Simulation summary

the gas-phase dissociative ionization e⁻ + ReF4 → ReF3 + F⁺ + 2 e⁻ by B2GP-PLYP-D3(BJ)//ωB97X-D3(BJ) (remark: not checked against measurements) -> 0 K thermochemical threshold energy 21.96 eV
amorphous Al2O3 with 7.2 OH per nm², reaction Mo(CO)6 → Mo(CO)5* + CO at a full inhibitor layer of 1,2,4-triazole (bound by triazole + OH* → C2H2N3* + H2O; 2.7 per nm²), less one molecule per cell,, 1.11 nm² cell by r2SCAN+rVV10 (remark: not checked against measurements; one patch of a glass that a learned potential made; the slab has a lower form) -> transition-state level, with the zero of energy at the separated reactants 0.61 eV, activation energy from the adsorbed state 1.27 eV, energy of the adsorbed products relative to the separated reactants 0.03 eV, reaction energy from the separated reactants to the separated products 0.32 eV